Simulation summary

According to DFT-r2SCAN, Co on Au's site at the intrinsic stacking fault on (111) in Au (Fm-3m) (remark: this method missed its lab check) has a change in fault energy per 1% of sites, estimated for a dilute random solid solution of 2.3 mJ/m².

At the DFT-r2SCAN level, Zn_Ru at the (0001) I1 stacking fault in Ru (P6$_{3}$/mmc) (remark: this method missed its lab check; the reference site may not be converged) shows a change in fault energy per 1% of sites, estimated for a dilute random solid solution of -15.2 mJ/m².

At the DFT-r2SCAN level, Be substituting for Cu at the (111) coherent twin boundary in Cu (Fm$\bar{3}$m) (remark: this method missed its lab check) shows a change in fault energy per 1% of sites, estimated for a dilute random solid solution of -1.5 mJ/m².

According to DFT-r2SCAN, Hf substituting for Rh at the (111) coherent twin boundary in Rh (Fm$\bar{3}$m) (remark: this method missed its lab check) has a change in fault energy per 1% of sites, estimated for a dilute random solid solution of -8.5 mJ/m².

According to r²SCAN (VASP), Re substituting for Al at the (111) coherent twin boundary in Al (Fm$\bar{3}$m) (remark: this method missed its lab check; the reference site may not be converged) has a change in fault energy per 1% of sites, estimated for a dilute random solid solution of 10.5 mJ/m².

According to r²SCAN (VASP), Se on Ag's site at the intrinsic stacking fault on (111) in Ag (Fm-3m) (remark: this method missed its lab check) has a change in fault energy per 1% of sites, estimated for a dilute random solid solution of -4.0 mJ/m².

According to DFT-r2SCAN, Pd_Ti at the (0001) I2 stacking fault in Ti (P6$_{3}$/mmc) (remark: this method missed its lab check; this method probably overstates the magnetism) has a change in fault energy per 1% of sites, estimated for a dilute random solid solution of -18.6 mJ/m².

At the DFT-r2SCAN level, Se_Pt at the (111) intrinsic stacking fault in Pt (Fm$\bar{3}$m) (remark: this method missed its lab check; a lower structure may be missing; may be too low, as whole planes slid) shows a change in fault energy per 1% of sites, estimated for a dilute random solid solution of -91.6 mJ/m².

According to DFT-r2SCAN, Zn on Ir's site at the coherent twin boundary on (111) in Ir (Fm-3m) (remark: this method missed its lab check) has a change in fault energy per 1% of sites, estimated for a dilute random solid solution of -7.4 mJ/m².

According to DFT-r2SCAN, Ru_Re at the (0001) I2 stacking fault in Re (P6$_{3}$/mmc) (remark: this method missed its lab check) has a change in fault energy per 1% of sites, estimated for a dilute random solid solution of 9.5 mJ/m².

According to DFT-r2SCAN, Sn_Os at the (0001) I2 stacking fault in Os (P6$_{3}$/mmc) (remark: this method missed its lab check; the reference site may not be converged) has a change in fault energy per 1% of sites, estimated for a dilute random solid solution of -51.6 mJ/m².